DFT results

GGA-PBEsol run on Cd3In2Al (space group Cmmm), -3.6% biaxial strain in the (001) plane (remark: doubtful) finished: ΔE vs. the undeformed cell = 16.97 meV atom⁻¹
PET-MAD-S 1.6 (machine-learned potential) run on monoclinic Ag2SiTe3 (space group Cm), [100], [010] shear strain component = +4.5% finished: ΔE vs. the undeformed cell = 1.130 meV atom⁻¹, shear stress = 0.276 GPa
r²SCAN run on tetragonal Rb2Al2PbSn (space group P4mm), [110], [001] shear strain component = +6.75% finished: ΔE vs. the undeformed cell = 4.250 meV atom⁻¹, shear stress = 0.596 GPa
SevenNet-0 (machine-learned potential) run on trigonal CrTiNbN3 (space group P3m1), +2.25% (10-10) biaxial strain, out-of-plane dimension fixed finished: ΔE vs. the undeformed cell = 11.63 meV atom⁻¹, average in-plane normal stress (+ tensile, − compressive) = 8.438 GPa
PET-OMat-S (machine-learned potential) run on tetragonal Zr3GeO8 (space group I-42m), [001], [110] shear strain component = +1.2% finished: ΔE vs. the undeformed cell = 0.150 meV atom⁻¹, shear stress = 0.330 GPa
MS1 run on orthorhombic RuIrO4 (space group Pmn21), -1.2% equibiaxial strain in (001) finished: ΔE vs. the undeformed cell = 3.417 meV atom⁻¹, average in-plane normal stress (+ tensile, − compressive) = -4.110 GPa
PET-OMat-S (machine-learned potential) run on B20 RuGe (space group P213), +0.75% uniaxial strain along [001] finished: ΔE vs. the undeformed cell = 0.350 meV atom⁻¹, σ (uniaxial, tension positive) = 0.961 GPa
MACE-MPA-0 (machine-learned potential) run on rhombohedral Pt3CuGe6 (space group R-3m), +3% uniaxial deformation along [0001] finished: ΔE vs. the undeformed cell = 6.202 meV atom⁻¹, σ (uniaxial, tension positive) = 3.621 GPa
GGA-PBEsol run on rhombohedral Ti3Nb2V2N7 (space group R3m), +1.5% equibiaxial strain in (0001) (remark: doubtful) finished: ΔE vs. the undeformed cell = 6.197 meV atom⁻¹
MEAM (force field) run on trigonal CoMn (space group P3m1), -2.4% equibiaxial strain in (10-10) finished: ΔE vs. the undeformed cell = 11.36 meV atom⁻¹, average in-plane normal stress (+ tensile, − compressive) = -6.714 GPa
PET-OMat-S (machine-learned potential) run on U3ReO12 (space group Im-3m), +2.25% biaxial strain in the (110) plane finished: ΔE vs. the undeformed cell = 10.04 meV atom⁻¹, average in-plane normal stress (+ tensile, − compressive) = 4.008 GPa
PET-OMAD-S (machine-learned potential) run on orthorhombic Pb4SSeTe2 (space group Imma), [010], [001] shear strain component = +1.5% finished: ΔE vs. the undeformed cell = 0.250 meV atom⁻¹, shear stress = 0.168 GPa
PET-OMat-S (machine-learned potential) run on tetragonal Sr2AgAuBi2 (space group P-4m2), +2% uniaxial deformation along [100] finished: ΔE vs. the undeformed cell = 1.864 meV atom⁻¹, σ (uniaxial, tension positive) = 0.917 GPa
r²SCAN run on hexagonal WO3 (space group P6/mmm), [1-100], [0001] shear strain component = +1.12% finished: ΔE vs. the undeformed cell = 0.366 meV atom⁻¹, shear stress = 0.712 GPa
PET-MAD-S 1.6 (machine-learned potential) run on Sr2Pt4AgSb3 (space group P-4m2), -4.5% uniaxial strain along [001], other dimensions held finished: ΔE vs. the undeformed cell = 20.86 meV atom⁻¹, σ (uniaxial, tension positive) = -6.822 GPa
PET-OMat-S (machine-learned potential) run on rhombohedral In4NAs2Sb (space group R3m), -1% uniaxial deformation along [0001] finished: ΔE vs. the undeformed cell = 0.729 meV atom⁻¹, σ (uniaxial, tension positive) = -0.845 GPa
r²SCAN run on orthorhombic LaY2O4 (space group Cmcm), +1.5% (001) biaxial strain, out-of-plane dimension fixed finished: ΔE vs. the undeformed cell = 7.266 meV atom⁻¹, average in-plane normal stress (+ tensile, − compressive) = 5.067 GPa
GFN1-xTB (tight binding) run on tetragonal Pb4CdTe5 (space group I4/mmm), +2% (001) biaxial strain, out-of-plane dimension fixed finished: ΔE vs. the undeformed cell = 17.86 meV atom⁻¹, average in-plane normal stress (+ tensile, − compressive) = 4.444 GPa
vdW-DF-C09 run on 2H-CuAlO2 (space group P63/mmc), +2.4% uniaxial deformation along [11-20] finished: ΔE vs. the undeformed cell = 4.801 meV atom⁻¹, σ (uniaxial, tension positive) = 6.184 GPa
MACE-MPA-0 (machine-learned potential) run on Mo2Cu3Ni3 (space group P-6m2), +3.6% shear strain between [0001] and [11-20] finished: ΔE vs. the undeformed cell = 3.059 meV atom⁻¹, shear stress = 2.156 GPa
PET-OMat-S (machine-learned potential) run on tetragonal Pb3CdSSe3 (space group P4mm), +1% equibiaxial strain in (001) finished: ΔE vs. the undeformed cell = 2.012 meV atom⁻¹, average in-plane normal stress (+ tensile, − compressive) = 1.125 GPa
PET-OMAD-S (machine-learned potential) run on Cd2Al2SiGeO8F2 (space group C2), -1.6% uniaxial strain along [010] finished: ΔE vs. the undeformed cell = 2.035 meV atom⁻¹, σ (uniaxial, tension positive) = -3.700 GPa
PET-OMat-S (machine-learned potential) run on hexagonal Fe2GaC (space group P-6m2), -3% (10-10) biaxial strain, out-of-plane dimension fixed finished: ΔE vs. the undeformed cell = 25.35 meV atom⁻¹, average in-plane normal stress (+ tensile, − compressive) = -13.72 GPa
MACE-MPA-0 (machine-learned potential) run on hexagonal TiCoSi (space group P-62m), -1.5% equibiaxial strain in (10-10) finished: ΔE vs. the undeformed cell = 5.410 meV atom⁻¹, average in-plane normal stress (+ tensile, − compressive) = -4.606 GPa